First-principles data

We ran PBEsol on MgSnO3 in Pm-3m and found that its ρ_calc is 5.028 g/cc, its mean nearest-neighbour distance is 2.155 angstrom, its a-axis lattice constant is 3.981 angstrom and its average nearest-neighbor distance at the 12-coordinate Mg site is 2.815 angstrom.